Calculated properties

LiAgPbF$_{6}$ in P312
functional: GGA-PBEsol
remark: without LO-TO splitting
top zone-centre optical mode: 446 1/cm

Ba$_{3}$Lu$_{4}$O$_{9}$ in R32, (0001) in-plane biaxial strain of -1%
functional: r²SCAN
strain perpendicular to the (0001) plane: 0.528 %

Au$_{2}$HgGeS$_{2}$Se$_{2}$ in C2
functional: HSE
E$_{form}$: -0.21 eV/atom

Cs$_{3}$F$_{2}$Br in P-3m1
functional: SevenNet-0+D3(BJ) (machine-learned potential)
remark: without LO-TO splitting
top zone-centre optical mode: 193 1/cm